Compound  Symmetry  System  Functional  Result
MgGeTe2  #123  -  PET-OMAD-S (machine-learned potential)  formation energy -0.5 eV/atom
MnGe2F6  P-1  -  rev-vdW-DF2  largest spin moment on one atom 4.557 μB
PbSiCSn  #25  -  DFT-r2SCAN  formation energy 0.7 eV/atom
TlK2PO4  #44  -1.5% biaxial strain in the (001) plane  MACE-MPA-0 (machine-learned potential)  volume 18 Å³/atom